DFT results

| crystal | space group | system | theory | result |
|---|---|---|---|---|
| orthorhombic Sr3Zn11 | Immm, orthorhombic | - | DFT (PBEsol) | energy of formation -0.2 eV per atom |
| TiSnSe4 | C2/m | sheet, 4 layers | TM | theoretical band gap 0.0 eV |